{"compound": "orthorhombic InGa6As3Sb4", "space_group": "Imm2", "system": "neutral V(Sb) (site 4 of 4), simulation box of 28 atoms", "method": "r2SCAN meta-GGA", "mean outward shift of the defect site's first shell of neighbours [Å]": -0.254, "largest shift of a host atom [Å]": 0.540}
{"compound": "monoclinic La6SiGe2Se3", "space_group": "C2/m", "system": "neutral Si(Ge), simulation box of 36 atoms", "method": "r2SCAN meta-GGA", "mean outward shift of the defect site's first shell of neighbours [Å]": -0.006, "largest shift of a host atom [Å]": 0.007}